First-principles data

MACE-MPA-0 (machine-learned potential) gives hexagonal YZr₂Al₆ in P6/mmm a ΔHf of -0.45 eV/atom. r2SCAN meta-GGA predicts that monoclinic SrTiO₃ (strontium titanate) in P2₁/m (+1.5% uniaxial strain parallel to [001]) has a softest optical mode frequency at q = 0 (negative if unstable) of 61.66 1/cm, a direction-averaged optical dielectric constant of 3.338 and a direction-averaged n(0) of 1.827. Measurements on unstrained SrTiO3 (cubic, Pm-3m) find a refractive index of 2.38 (at 656.3 nm). Measurements on unstrained SrTiO3 (perovskite, Pm-3m) find an electronic permittivity of 5.2. MACE-MPA-0 (machine-learned potential) predicts that orthorhombic SnGe₄Si in Imm2 (P = 3 GPa) has a softest optical mode frequency at q = 0 (negative if unstable) of 68.72 1/cm. SevenNet-l3i5 (machine-learned potential) gives trigonal Ca₂Au₂PSb in P3m1 a ΔHf of -0.83 eV/atom. HSE06 hybrid DFT gives trigonal CsGeSbI₆ in P312 (P = 1 GPa) a volume per atom of 46.0 Å3/atom. rVV10 gives monoclinic SnGe₃Se₂STe in Pm a volume per atom of 27.0 Å3/atom. HSE06+D3 gives monoclinic SnH₄ (stannane) in C2/c (P = 3 GPa) a longest H–neighbour distance in the first coordination sphere of 1.700 Å and a dilatation ΔV/V of -30.29 %. HSE06 hybrid DFT predicts that rhombohedral Cd₂Zn₃SSe₄ in R3m (under biaxial strain of -4.5% in the (112̄0) plane, other dimensions fixed) has a calculated minimum direct band gap of 2.031 eV, a strain energy of 46.80 meV atom⁻¹ and an average in-plane stress (tensile positive) of -7.334 GPa.